[MACE-MPA-0 (machine-learned potential)] C3Hf5N2 (space group C2/m, No. 12), oxygen-for-carbon substitution (O_C) (site 1 of 2), 1 in 9: substitutional energy = -3.44 eV
[GGA-PBE] HZO (space group I-4m2, No. 119), tantalum-for-hafnium substitution (Ta_Hf), 1 in 5 (remark: doubtful: it includes the strain energy of another functional's geometry): substitutional energy = 3.33 eV
[PBE+D3(BJ)] Al6AsP2Sb3 (space group Cm, No. 8), tin-for-arsenic substitution (Sn_As), 1 in 4 (remark: doubtful: it includes the strain energy of another functional's geometry): substitutional energy = 1.44 eV
[SCAN] MgCu2-type BaPd2, silver-for-palladium substitution (Ag_Pd), 1 in 16 (remark: doubtful: it includes the strain energy of another functional's geometry): substitutional energy = 0.80 eV
[GGA-PBE] GeSiSn (space group P-3m1, No. 164), boron-for-silicon substitution (B_Si), 1 in 8 (remark: doubtful: it includes the strain energy of another functional's geometry): substitutional energy = 1.37 eV
[MACE-MPA-0 (machine-learned potential)] Y2ScInN4 (space group R-3m), Hf substituting for Sc, 1 in 4: substitutional energy = -0.38 eV
[PET-MAD-S 1.6 (machine-learned potential)] double perovskite Ba2LiO6Os, bismuth-for-osmium substitution (Bi_Os), 1 in 4: substitutional energy = 2.33 eV
[GGA-PBEsol] corundum-type gallium oxide, gadolinium-for-gallium substitution (Gd_Ga), 1 in 16: substitutional energy = -2.71 eV
[SCAN] S6Se2Sn3Ti (space group Cm, No. 8), bromine-for-selenium substitution (Br_Se) (next to 2 Sn and 1 Ti), 1 in 4 (remark: doubtful: it includes the strain energy of another functional's geometry): substitutional energy = -0.88 eV
[SevenNet-0 (machine-learned potential)] Al4NiRu (space group R-3m, No. 166), copper-for-ruthenium substitution (Cu_Ru), 1 in 4: substitutional energy = 0.06 eV
[revPBE+D3(BJ)] MgBrI, S substituting for I in a sheet, 1 in 12: substitutional energy = 1.76 eV
[GGA-PBEsol] GeSi (space group P3m1, No. 156), phosphorus-for-germanium substitution (P_Ge) (site 1 of 3), 1 in 12 (remark: doubtful): substitutional energy = 0.20 eV
[GGA-PBEsol] rock salt lead telluride (space group Fm-3m, No. 225), bismuth-for-tellurium substitution (Bi_Te), 1 in 16 (remark: doubtful): substitutional energy = 1.32 eV
[SevenNet-0 (machine-learned potential)] CCr2NNb2 (space group P4mm, No. 99), zirconium-for-niobium substitution (Zr_Nb) (next to 4 C and 1 N), 1 in 8: substitutional energy = -0.11 eV
[MACE-MPA-0 (machine-learned potential)] CuLiPd2 (space group Fm-3m, No. 225), iron-for-palladium substitution (Fe_Pd), 1 in 16: substitutional energy = 1.10 eV
[optB88-vdW] Ti4Al2CN (space group P-3m1), Sn substituting for Al, 1 in 8 (remark: doubtful: it includes the strain energy of another functional's geometry): substitutional energy = 0.07 eV